Calculated properties

[HSE06] N on O's site near the interface of amorphous HfO2 on amorphous In3GaZn2O8, 0.5 Å into the amorphous In3GaZn2O8 from interface 1 (remark: one site in one model; the glass itself may hold the carrier; includes a wider rearrangement of the stack; this method missed its lab check): transition level above valence band of amorphous In3GaZn2O8 (+5/0) = 1.59 eV, transition level above valence band of amorphous In3GaZn2O8 (0/-1) = 1.87 eV